Computed values

Task: estimate the PBEsol on r2SCAN geometries result for substitutional bismuth on the nitrogen site in MoN [Pnma] (Δμi ≤ 0 and vacancy E_f ≥ 0 as the only bounds on the rich limits, no limits from other compounds) (remark: not checked against measurements; the perfect host can distort, which makes this less sure).
Answer: dissolution energy of Bi from bulk Bi (Mo-rich) 9.67 eV and dissolution energy of Bi from bulk Bi (N-rich) 10.74 eV

Task: estimate the hybrid DFT (HSE06) result for the carbon–carbon complex (C(Si)–C(Si)) in 3C-SiC (lowest-energy configuration for each charge state) (remark: not checked against measurements).
Answer: relaxation volume for q = +1, EF at the VBM -15.9 Å^3, relaxation volume in charge state +1 with the Fermi level at the conduction band minimum -16.3 Å^3, biaxial strain coefficient of the defect formation energy ((001) plane, tensile positive), lowest value over all orientations, charge state +1, Fermi energy at the valence-band edge 262 meV/%, largest (most positive) strain derivative of the formation energy among defect orientations, (001) biaxial tension, charge state +1, Fermi level at the valence band maximum 326 meV/%, strain sensitivity of the defect formation energy under [110] uniaxial tensile stress, signed minimum over orientations (q = +1, Fermi level at VBM) 73 meV/% and max ∂E_form/∂ε for [110] uniaxial stress, tension positive, maximum taken over orientations, charge state q = +1, εF = VBM 223 meV/%

Q: What does LAK on r2SCAN geometries give for an O atom (bonded to 1 In and 3 Zn; 3.34 Å from the defect) at an O vacancy holding two H (charge +2; as one H on metal and a hydroxyl; the missing O was bonded to 3 In and 1 Zn; nearest metals Zn at 1.9 Å, In at 2.1 Å, In at 2.2 Å, Ga at 3.7 Å and In at 3.8 Å) in amorphous indium gallium zinc oxide with an atomic ratio of In:Ga:Zn = 2:1:2 (remark: such values missed their lab check; a learned potential made the glass)?
A: The ¹⁷O quadrupole coupling constant (C_Q) is 2.58 MHz.

Task: estimate the r2SCAN + Landauer transport result for the asymmetrical tilt grain boundary Σ3 (77-5)/(-1 -1 11), rotation axis [1-10], in fcc Ag (remark: this method missed its lab check; may depend on the cell's size).
Answer: resistance-area product 0.114 fΩ m², mean probability of electron backscattering into the (77-5) grain for incidence from that grain 9.23 %, mean probability of electron backscattering into the (-1 -1 11) grain for incidence from that grain 8.68 % and specific Landauer conductance (per unit area) 0.7867 ×10¹⁵ S/m²

Q: What does LAK ΔSCF on r2SCAN geometries give for a Ga atom (neighbours O at 1.84, 1.92, 2.00 and 2.02 Å; H at 1.75 Å; nearest metal In at 3.04 Å; 1.75 Å from the defect) at an O vacancy holding one H (charge +1; as H on metal; the missing O was bonded to 2 In and 1 Ga; nearest metals Ga at 1.8 Å, In at 2.2 Å, In at 2.3 Å, In at 3.6 Å and Ga at 3.7 Å) in amorphous indium gallium zinc oxide with an atomic ratio of In:Ga:Zn = 3:2:1 (remark: not checked against measurements; a learned potential made the glass; without the cell's charged background, about 0.2 eV higher per unit of positive charge)?
A: The core-electron binding energy shift ΔCEBE of Ga 2p from the Ga mean in the defect-free film is -0.05 eV.

Q: What does PBEsol on HSE06 geometries give for the aluminum–tantalum complex (Al(Hf)–Ta(Hf)) in m-HfO2 (charge +1, spin 1/2, about C1 symmetry, nucleus: Ta with 7 O at 1.95 to 2.24 Å, part of the defect, 4.04 Å from the atom with the most spin) (remark: transition-metal guests' couplings missed their lab check; a lower, rearranged state exists; the PAW potential made test molecules' isotropic parts too large; the isotropic part lacks core polarization)?
A: The ¹⁸¹Ta isotropic hyperfine constant a is -0.76 MHz.

Q: What does LAK on r2SCAN geometries give for an O atom (bonded to 1 In and 3 Zn at 1.92 to 2.08 Å) in In-Zn-O in the amorphous phase (In:Zn at. ratio 1:5) (pristine structure from quench run 5) (remark: such values missed their lab check; a learned potential made the glass)?
A: The ¹⁷O quadrupole coupling constant (C_Q) is 1.46 MHz.

Q: What does RPBE//r2SCAN+rVV10 give for the etch step H(g) → H (on the site's neighbour Ge), with the surface's Ge-Ge parted (the first reaction of H• near the Ge-Ge back bond of (*Ge)3GeF) on fluorine-terminated germanium (111) with one Ge-F bond per top-layer atom (supercell cross-section 1.25 nm²) (remark: not checked against measurements; a state is metallic, and so sensitive to the k-mesh; a structure isn't fully relaxed)?
A: The ΔE_rxn from isolated reactants to product is -1.12 eV.

Task: estimate the DFT (r2SCAN) result for an O atom (bonded to 2 In and 1 Zn; 3.29 Å from the defect) at an O vacancy with one H 3.9 Å away (charge +1; as H on metal; the missing O was bonded to 1 In and 3 Zn; the metals nearest to the vacant site are Zn at 2.0 Å, Zn at 2.1 Å, Zn at 2.4 Å, In at 2.5 Å and In at 3.0 Å) in amorphous indium gallium zinc oxide with an atomic ratio of In:Ga:Zn = 3:1:1 (remark: such values missed their lab check; a learned potential made the glass).
Answer: ¹⁷O quadrupole coupling constant (C_Q) 3.37 MHz and asymmetry parameter η of the electric field gradient tensor 0.56

Q: What does DFT-LDA give for a bilayer of WSSe (Se-W-S from the bottom) on WSSe (S-W-Se from the bottom) in AbA AbA stacking (at -4% biaxial strain, sites lettered from the bottom, anions in capitals) (remark: not checked against measurements)?
A: The energy difference ΔE with respect to the AbA BcB stacking order is 51.22 meV per unit cell and the vertical separation between the closest atomic planes of neighboring layers is 3.827 Å.

Task: estimate the transition-state theory on r2SCAN+rVV10 result for one HF molecule in GeSe2 (amorphous) (at one cell's bottleneck, in a ring of 10 Ge and 10 Se atoms, centred 2.55 Å from the nearest atom of the undisturbed glass, closest contact H to Se 2.11 Å) (remark: not checked against measurements; a learned potential made the glass; may hold only below about 10^4 Pa; uncertain by an order of magnitude or more; a real film may be far more permeable).
Answer: log₁₀ gas permeability in mol·m/(m²·s·Pa), that cell, dilute limit, 25 °C -15.1

Task: estimate the r2SCAN + T-matrix and Boltzmann transport result for substitutional antimony on the zinc site in sphalerite ZnSe (defects of charge +1 at 1 × 10²⁰ cm⁻³, no scattering by free electrons or holes) (remark: this method missed its lab check on dopants that give free carriers; the defect's scattering is probably a little low).
Answer: mean defect-induced phonon scattering rate at 0.5 THz 0.98 ns⁻¹, mean defect-induced phonon scattering rate at 1 THz 150 ns⁻¹, mean defect-induced phonon scattering rate at 1.5 THz 81 ns⁻¹, mean defect-induced phonon scattering rate at 2 THz 61 ns⁻¹ and mean defect-induced phonon scattering rate at 3 THz 34 ns⁻¹